## InLuGe2O7 (C2/m)
WC results
remark: doubtful: it includes the strain energy of another functional's geometry
ΔE_f: -2.1 eV/atom

## Fe10CoPt (P-1)
PBEsol results
ΔE_f: 0.0 eV/atom